First-principles data

Task: estimate the r2SCAN+rVV10 result for the Ag3 Sn2 Te4(130) surface [C2/c, #15].
Answer: surface formation energy 0.44 J m⁻²

Q: What does DFT-r2SCAN give for the (112) surface of Y2AlH2 [I4/mmm]?
A: The surface formation energy is 1.30 J m⁻².

Q: What does DFT-r2SCAN give for the (110) surface of HfVGe [I4/mmm]?
A: The surface formation energy is 2.08 J m⁻².

Q: What does DFT-r2SCAN give for the N4 Y1 Zr3(010) surface [Cmmm, #65]?
A: The surface formation energy is 1.47 J m⁻².

Task: estimate the DFT-r2SCAN result for the B3 O6 Sc1(101̄) surface [C2, #5].
Answer: surface formation energy 0.79 J m⁻²

Q: What does r2SCAN+U+rVV10 give for the Cu3 O4 Si1(112) surface [I4̄2m, #121] (remark: may be polar)?
A: The surface formation energy is 0.98 J m⁻².

Q: What does DFT-r2SCAN give for the Heusler Cu₂ZrAl(221) surface?
A: The surface formation energy is 1.92 J m⁻².

Task: estimate the DFT-r2SCAN result for the Mn1 Nb36 Si23(011) surface [Pmm2, #25].
Answer: surface formation energy 2.23 J m⁻²

Task: estimate the DFT-r2SCAN result for the Au1 C16 Si15(001) surface [Cm, #8].
Answer: surface formation energy 2.23 J m⁻²

Task: estimate the DFT-r2SCAN result for the (311) surface of MoSI [F-43m] (remark: may be polar).
Answer: surface formation energy 0.44 J m⁻²

Q: What does DFT-r2SCAN give for the Ba24 Ni1 O40 Sn7(110) surface [I4̄, #82]?
A: The surface formation energy is 0.76 J m⁻².

Q: What does DFT-r2SCAN give for the (101) surface of chalcopyrite ZnSnP2 [I-42d]?
A: The surface formation energy is 0.80 J m⁻².

Task: estimate the DFT-r2SCAN result for the Cu3 S2 Se2 Ta1(110) surface [Cmm2, #35] (remark: may be polar).
Answer: surface formation energy 0.67 J m⁻²

Q: What does DFT-r2SCAN give for the Ag6 Mg1 Zn6(112̄0) surface [R3̄, #148]?
A: The surface formation energy is 0.96 J m⁻².

Task: estimate the DFT-r2SCAN result for the In1 Nd2 Ni2(110) surface [P4/mbm, #127] (NSP calculation).
Answer: surface formation energy 1.18 J m⁻²

Task: estimate the DFT-r2SCAN result for the Co9 Si4 Y1(110) surface [I4/mcm, #140].
Answer: surface formation energy 2.26 J m⁻²